Simulation summary

crystal, space group, case, functional, remark, result
1T-SiTe₂, -, -, rev-vdW-DF2, doubtful, density of states within about 0.4 eV of the Fermi level 0.415 states/eV per atom
Ca2Rh, I4/mcm, "neutral Rh vacancy, 24-atom cell", HISS, -, density of states within about 0.4 eV of the Fermi level 0.438 states/eV per atom
KPO₂F₂, "Pnma, no. 62", "Si atom occupying a P lattice site (Si_P), 1-in-4 replacement", DFT-HSE06, -, lattice constant a 8.295 Å; lattice constant b 6.200 Å; lattice constant c 7.839 Å; mean distance from the doped site to its 4 nearest neighbours 1.591 Å; change in volume per atom 2.013 %
Fe₅CoNi₂, "P1, no. 1", two dopants in close proximity, DFT-HSE06, doubtful: it includes the strain energy of another functional's geometry, interaction energy of the pair (negative for attraction) 0.401 eV
Rb₂ReFCl₅, "I4mm, no. 107", "neutral F vacancy (V_F), 36-atom host supercell", DFT-r2SCAN, doubtful: two programs disagree under PBEsol, largest spin moment on one atom 2.590 μB
Fe2Co3, R-3m, "(0001) surface, 12.1 Å film", PBEsol+DMFT, -, theoretical band gap 0.0 eV
Hg₂SiS₄ (101) surface, "I-42m, no. 121", 15.1 Å thin film, DFT (LDA), -, electron affinity 5.0 eV
ordered GaP₀.₅Sb₀.₅, "Pmc2₁, no. 26", -, DFT-HSE06, -, formation energy -0.3 eV/atom
ordered SnS₀.₅Se₁.₅, "R-3m, no. 166", "two-dimensional (2D) nanosheet, 1-layer", r2SCAN+rVV10, -, electron affinity 5.3 eV
HgZn3S4, P-43m, "Cl substituting for S, 12.5% Cl", DFT-HSE06, -, theoretical widest gap near the Fermi level 2.004 eV; theoretical gap between filled and empty levels 0.000 eV
rock-salt PbTe, Fm-3m, "(110) surface, 6.8 Å film", DFT-r2SCAN, -, surface energy 0.5 J/m2
Ni₂AuIn₂ (100) surface, "P4/mbm, no. 127", 13.7 Å thin film, DFT-r2SCAN, -, work function 4.3 eV
ordered HfSe₁.₂Te₀.₈, -, "Br atom occupying a Te lattice site (Br_Te) (site 3 of 4) in a sheet, 1-in-8 replacement", BEEF-vdW, -, work function 4.9 eV
WIr₃Co₂ (110) surface, "C2/m, no. 12", 5.1 Å thin film, DFT-r2SCAN, -, net magnetic moment 0.7 μB/atom
Au6Mg5Cu3, Amm2, -, DFT-PBEsol, -, density of states within about 0.4 eV of the Fermi level 0.297 states/eV per atom; highest zone-centre vibration of the computed cell 344.6 cm⁻¹
In4Al4As5Sb3, Cm, "neutral Al-on-As antisite (site 3 of 5), 32-atom cell, from the pure elements", r2SCAN+D4+SOC, doubtful: it includes the strain energy of another functional's geometry, formation energy 2.1 eV
Ca₂Zn₃Ge, "Pmc2₁, no. 26", -, DFT-PBEsol, without LO-TO splitting, highest zone-center phonon frequency 222 cm-1
Ta₄MoSSe₉, "Cm, no. 8", "Bi atom occupying a Se lattice site (Bi_Se) (site 9 of 9), 1-in-27 replacement", HSE12, -, density of states within about 0.4 eV of the Fermi level 0.517 states/eV per atom
NiAu₂Zn₂ (001) surface, "C2/m, no. 12", 15.9 Å thin film, vdW-DF2, -, work function 4.7 eV
AgBO₂ (100) surface, "C2/c, no. 15", 8.7 Å thin film, DFT-PBEsol, -, electron affinity 5.2 eV
LaInOSe2, P4/nmm, "(101) surface, 7.8 Å film", DFT-HSE06, -, electron affinity 2.4 eV
NbRu₂Al, "Fm-3m, no. 225", -, AM05, -, density of states within about 0.4 eV of the Fermi level 0.131 states/eV per atom
Ba₃CaNi, "R-3m, no. 166", -, HISS, -, density of states within about 0.4 eV of the Fermi level 0.698 states/eV per atom
Ag₃Bi₃ZrS₈, "R-3m, no. 166", -, DFT-r2SCAN, -, hole mass (harmonic mean over directions) 0.248 m_e
HfPt₈, "I4/mmm, no. 139", "neutral Pt vacancy (V_Pt) (next to 1 Hf and 11 Pt), 27-atom host supercell", DFT-r2SCAN, -, density of states within about 0.4 eV of the Fermi level 0.793 states/eV per atom
CuHgInTe₃, "Cm, no. 8", -, DFT-r2SCAN, -, lattice constant a 14.89 Å; lattice constant b 4.483 Å; lattice constant c 6.355 Å; density 6.594 g/cm³; mean distance to the nearest neighbour 2.658 Å; β of the conventional cell 115.3 °
La₄MgIn₃, "R-3m, no. 166", -, vdW-DF-C09, doubtful: it includes the strain energy of another functional's geometry, formation energy -0.4 eV/atom
PtAg₇, "Fm-3m, no. 225", "neutral interstitial N (Nᵢ), 32-atom host supercell", optB88-vdW, -, density of states within about 0.4 eV of the Fermi level 0.281 states/eV per atom
LiLa2ReO6, P21/c, "(010) surface, 5.7 Å film", SevenNet-l3i5 (machine-learned potential), -, surface energy 1.0 J/m2
GeO₂, -, "(001) slab, roughly 10 Å in thickness, outermost O sites occupied by Se", DFT-PBEsol, -, mean distance to the nearest neighbour 1.852 Å; height between the outermost atoms 10.93 Å; distance from a replaced site to the nearest atom of the rest of the film 2.332 Å
VNi₅In, "P4/mmm, no. 123", "neutral Ni vacancy (Vac_Ni) (12-fold site), vs. pure elements, 28 atoms/cell", DFT-PBEsol, -, formation energy 2.0 eV
CrAl₃, "I4/mmm, no. 139", "Sb atom occupying a Cr lattice site (Sb_Cr), 1-in-8 replacement", DFT-HSE06, -, substitution energy 2.5 eV